According to PET-OMat-S (machine-learned potential), Eu1 Ni1 (Cmcm) has a bulk modulus K of 44 GPa.